Simulation summary

| compound | case | theory | remark | core-level C 1s binding-energy shift (relative to C bonded to 3 H and C in gaseous SiH2(NEt2)2) [eV] |
|---|---|---|---|---|
| (101)-oriented α-cristobalite SiO$_{2}$ with a single-silanol surface concentration of 4.9 × 10¹⁴ cm⁻² | C atom (in C4H12NSi; bonded to 3 H and C; one of 2 alike) of the adsorbed product of the step O-H* + SiH2(NEt2)2 → O-SiH2(NEt2)* + HNEt2, 0.61 nm⁻² coverage | PBEsol ΔSCF on r²SCAN+rVV10 geometries | not checked against measurements; the product may have lower forms | 0.13 |